Simulation summary

Crystal	Symmetry	Case	Theory	Remark	Rigid ΔW_sep per V atom (doped minus pure crystal) [eV]	Critical stress σc for rigid cleavage, estimated at the r²SCAN peak-stress opening [GPa]	Peak traction change Δσ_max/σ_max,0 relative to the pure crystal (estimated at the r²SCAN peak opening) [%]
ruthenium	P6_3/mmc	brittle cleavage along a (0001) sheet of V solutes occupying Ru lattice sites, Γ_V = 3.95 nm⁻² (1 per 4 primitive 2D cells), cell charge q = 0, cleaved between atomic planes spaced by 2.13 Å	r2SCAN+rVV10 on r2SCAN geometries	not checked against measurements; r2SCAN probably overstates the clean faces' magnetism	0.05	42.0	0.1